First-principles data

When Sc2YN3 in Immm is calculated with r²SCAN, the cell volume per atom is 12.6 A^3/atom.